Computed values

Calculations on a H–La defect pair (Hᵢ–La_{Hf}) in monoclinic HfO₂ (total magnetic moment 2 μB for q = +2 and 1 μB for q = +1) with HSE (remark: the same atoms are lower as another defect; such energies were too low in their lab check) yield a vertical optical emission energy, conduction band to defect, charge +2 before capture of 4.17 eV.